First-principles data

At the PET-OMAD-S (machine-learned potential) level, Cd2SeS [P-4m2] shows a polycrystalline transverse sound velocity of 1.684 km/s and a Debye temperature (elastic) of 190.0 K.
According to PET-OMAD-S (machine-learned potential), CaPbS2 [P4/mmm] has a polycrystalline transverse sound velocity of 2.421 km/s and a Debye temperature (elastic) of 277.0 K.